First-principles data

| crystal | symmetry | case | experiment | functional | remark | work function [eV] |
|---|---|---|---|---|---|---|
| ordered Hf0.5Ti0.5N | P4/mmm, tetragonal | (110) surface plane, t_film = 8.8 Å | - | RPBE | - | 2.1 |
| MoNbZr2C4 | C2/m, monoclinic | (010) surface plane, t_film = 8.0 Å | - | PBEsol | - | 3.6 |
| TiHfGe2Si2 | F222, orthorhombic | (110) surface plane, t_film = 8.6 Å | - | PBEsol | - | 4.1 |
| ordered HfTe1.5S1.5 | - | Zr substitutional on Hf (Zr_Hf) (10-fold site) in a sheet, +1% in-plane biaxial strain, 25% Zr doping | - | PBE | - | 4.7 |
| Fe2SrAs2 | I4/mmm, tetragonal | (101) surface plane, t_film = 11.3 Å | - | PBE | doubtful | 4.3 |
| B20 RhGe | - | (001) surface plane, t_film = 9.7 Å | - | PBEsol | - | 4.6 |
| NbCrC2 | - | film, in (11-20) orientation,, with a thickness of about 7 Å, orientation given in the ordered crystal's own axes | - | revPBE | doubtful | 3.7 |
| ordered Zr0.5Ti0.5Si2 | F222, orthorhombic | (110) surface plane, t_film = 6.4 Å | - | LDA | - | 4.2 |
| ZrInCN | P4/mmm, tetragonal | (110) surface plane, t_film = 9.3 Å | - | PBE | - | 3.5 |
| LiAg | - | (110) film, about 11 Å thick | - | PBEsol | - | 3.5 |
| dhcp Al | - | (0001) surface plane, t_film = 4.6 Å | Al (α-Al, fcc, Fm-3m): work function 4.28 eV | PBE | - | 3.9 |
| NiMo | P4/mmm, tetragonal | (110) surface plane, t_film = 7.4 Å | - | rSCAN | - | 4.4 |